Computed values

[r2SCAN] hexagonal Hf2TaC2Sb [P6_3/mmc, hexagonal]: magnetization M = 0.00 μ_B/atom
[r2SCAN] tetragonal Rh2Pt4Si3 [I4/mmm, tetragonal]: volume = 15.0 A^3/atom
[r2SCAN+U] monoclinic Cs3Mo2O8 [C2/c, monoclinic]: volume = 21.4 A^3/atom
[HSEsol] Cu2CdGeTe4 [I-42m]: magnetization M = 0.00 μ_B/atom
[r2SCAN] rhombohedral Sc3IrO6 [R-3, rhombohedral], He_i defect: binding energy of a single interstitial He atom = -1.08 eV, relaxation volume Ω_rel of an interstitial helium atom = 2.5 Å³, change in total cell magnetisation on addition of one helium atom = 0.00 μB
[r2SCAN] (001)-oriented tetragonal CoPd surface [P4/nmm, tetragonal]: vacuum work function = 4.86 eV
[r2SCAN+rVV10] monoclinic Li2MgSnS4 [Pc, monoclinic]: magnetization M = 0.00 μ_B/atom
[r2SCAN] trigonal YCu2InO4 [P-3m1, trigonal]: compression modulus = 132 GPa
[r2SCAN] tetragonal perovskite TiSnO3: ΔEf = -2.46 eV per atom
[r2SCAN] tetragonal Sc4Zr2Cu8Be12Zn3 [I4/mmm, tetragonal]: ΔEf = -0.26 eV per atom
[r2SCAN] (201)-oriented monoclinic Li4BaCa2Si2N6 surface [C2/m, monoclinic]: surface energy = 0.55 J/m²
[r2SCAN+rVV10] β-domeykite (copper(I) arsenide) [P6_3cm, hexagonal], (10-10) surface (remark: perhaps lowered by a distortion): surface energy = 0.94 J/m²